{"compound": "an O vacancy near the interface of amorphous HfO2 on amorphous In3GaZn2O8", "system": "1.6 Å into the amorphous In3GaZn2O8 from interface 2, at a site bonded to 1 Hf + 2 In + 1 Zn", "method": "HISS", "remark": "one site in one model; one charge is only metastable; the glass itself may hold the carrier; includes a wider rearrangement of the stack; a lower structure may be missing; the same calculation in HSE06 missed its lab check", "E(+2/0) − EV, with EV of amorphous In3GaZn2O8 [eV]": 3.77}